First-principles data

compound & symmetry & case & theory & remark & result \\
\hline
bare (110)-oriented surface of rutile-structured TiO$_{2}$ & - & surface Ti atom (bonded to 5 O, and to Cl of the adsorbate; 0.9 Å below the adsorbate-free surface's top heavy atom) beside reacted MoO2Cl2 (split into ClMoO2 (on O and Ti) and Cl (on Ti)), coverage 0.87 per nm² & r²SCAN on r²SCAN+rVV10 geometries & other products may be lower; less sure, as electrons probably drifted into a level that the hole pulls down & Bader charge of Ti (with the core hole, counting its charge) 2.05 e \\
monoclinic HfO$_{2}$ & P2$_{1}$/c, no. 14 & Ti-Sc pair (TiHf–ScHf), charge -1, atom: Ti with 7 O at 1.83 to 2.34 Å, part of the defect & DFT (r2SCAN) & - & Bader charge of Ti (ground state) 2.30 e \\
bare TiN (100) substrate & - & surface Ti atom (bonded to 5 N, and to Si of the adsorbate; level with the adsorbate-free surface's top heavy atom) beside the adsorbed product of the step SiH4 → SiH3* + H*, coverage 0.86 per nm² & r²SCAN on r²SCAN+rVV10 geometries & the program warned about the relaxation's electronic state; the product may have lower forms & Bader charge of Ti (ground state) 1.80 e; Bader charge of Ti (with the core hole, counting its charge) 1.41 e \\
clean C54-TiSi$_{2}$(001) slab & - & surface Ti atom (bonded to H and 8 Si, and to C of the adsorbate; level with the adsorbate-free surface's top heavy atom) beside intact adsorbed dicobalt hexacarbonyl tert-butylacetylene, coverage 0.64 per nm² & r²SCAN on r²SCAN+rVV10 geometries & the thin slab distorts; the surface is metastable, as it has a lower form; partly dissociated, with a bond stretched by over 18% & Bader charge of Ti (ground state) 1.32 e; Bader charge of Ti (with the core hole, counting its charge) 0.90 e \\
Si0.5Ge0.5(100), with OH on each dimer's Si and H on its Ge, on alternate sides of the row & - & Ti atom (in Cl3Ti; bonded to 3 Cl, and to O of the surface) of the adsorbed product of the step O-H* + TiCl4 → O-TiCl3* + HCl, coverage 0.82 per nm² & r²SCAN on r²SCAN+rVV10 geometries & one random arrangement of the alloy; the product may have lower forms & Bader charge of Ti (ground state) 2.06 e \\
amorphous ZrO$_{2}$ film with TiN(001) top and bottom electrodes and 5.2 × 10¹⁴ cm⁻² of extra oxygen & - & Ti atom (bonded to 5 N at 2.03 to 2.16 Å and 1 O at 2.19 Å; bonded to the added O; 2.1 Å into the electrode from the electrode's outer plane) at O on N's site (4.3 Å into the electrode from the electrode's outer plane) in a stack & DFT (r2SCAN) & one small model of the interface & Bader charge of Ti (ground state) 1.92 e \\
Ta2C & P-3m1 & Ti migration by the interstitial mechanism & DFT (r2SCAN) & - & Bader charge of Ti (in the lowest state) 0.12 e; magnetic moment of Ti (in the lowest state) 0 μB; relaxation volume (in the lowest state) 19.1 Å³; shortest Ti-Ta distance (in the lowest state) 2.39 Å; shortest Ti-C distance (in the lowest state) 2.39 Å \\
single interstitial Ti atom in a-Al$_{3}$O$_{3}$N & - & charge +3, mean over cells' lowest sites & DFT (r2SCAN) & a learned potential made the glass & Bader charge of Ti 1.90 e; net spin moment 1 μB \\
HfSiO$_{4}$ & I4$_{1}$/amd, no. 141 & vacancy-Ti pair (VHf–TiHf), charge -2, atom: Ti with 7 O at 1.83 to 2.16 Å, part of the defect & DFT (r2SCAN) & - & Bader charge of Ti (ground state) 2.37 e \\